With MS-B86bl, we obtain for a neutral vacancy on the O sublattice (V_O) (next to 3 Zr) in PbZrO3 (lead zirconate) (P21/c) (40-atom cell) a computed largest gap near EF of 1.717 eV and a computed E_LUMO − E_HOMO of 1.283 eV.

Calculations on chalcopyrite silver aluminum sulfide with r²SCAN yield a C44 of 23.82 GPa, a Poisson's ratio from the Hill-averaged bulk and shear moduli of 0.369, an aggregate compressional wave velocity VP of 5.015 km s⁻¹, a polycrystalline shear wave velocity of 2.288 km s⁻¹ and a Debye temperature from elastic wave velocities of 277.5 K.

Calculations on the (110) surface of CsFe2Se3 (Cmcm) (7.4 Å film) with r²SCAN (remark: doubtful: it includes the strain energy of another functional's geometry) yield an E_surf of 0.13 J/m².

Calculations on In2AlSc2Y3N8 (P2/m) with MACE-MPA-0 (machine-learned potential) yield a volume of 12.7 Å3/atom.

With PET-OMat-S+D3(BJ) (machine-learned potential), we obtain for a 2D sheet of ordered HfS1.2Se0.8 (C2/m) (2 layers) an energy of cleavage of 0.42 J/m².

Calculations on the (001) surface of RuPd2NiGe2 (P42/nmc) (12.7 Å film) with GGA-PBEsol yield a density of states N(E) averaged over approximately EF ± 0.2 eV of 0.967 states/eV per atom.

Calculations on Zr5GeN8 (I-4) with GGA-PBEsol yield an electron effective mass of 0.29 m0.

With GGA-PBEsol, we obtain for a (010)-oriented surface of strontium yttrium copper selenide SrYCuSe3 (P21/m) (8.1 Å film) a computed band-gap energy of 1.60 eV.

Calculations on AgNi3PdSn (R3m) with r²SCAN yield an E_f of 0.06 eV/atom.

Calculations on the hafnium zirconium tantalum selenide HfZr2TaSe8 (P2/m) with r2SCAN+D3(BJ) yield a density of states N(E) averaged over approximately EF ± 0.4 eV of 0.292 states/eV per atom.

With HSE06+D3, we obtain for Zr4N4At3I (Fmm2) a volume of 25.3 Å3/atom.

With r2SCAN+SOC, we obtain for a neutral Ar interstitial in TaSe4 (C2/c) (30-atom cell, Se-rich) (remark: doubtful: it includes the strain energy of another functional's geometry) a formation energy of 1.98 eV.

With HSE, we obtain for the (110) surface of Y4AgAl3 (P4/mmm) (7.5 Å film) a density of states N(E) averaged over approximately EF ± 0.2 eV of 0.703 states/eV per atom.

Calculations on neutral Cu on the S site (Cu_S) (next to 4 Sc) in scandium copper sulfide Sc5CuS8 (F-43m) (28-atom cell, from the pure elements) with LDA (remark: doubtful: it includes the strain energy of another functional's geometry) yield a formation energy of 5.22 eV.

With optB88-vdW, we obtain for double perovskite BiLuSr2O6(010) surface (8.9 Å film) an electron affinity χ of 4.64 eV.

Calculations on the (10-10) surface of NiCu (P63/mmc) (6.4 Å film) with r²SCAN yield a density of states N(E) averaged over approximately EF ± 0.2 eV of 0.665 states/eV per atom, a spin polarisation near the Fermi level of -49.65 % and a largest single-site spin moment (m_max) of 0.762 Bohr magnetons.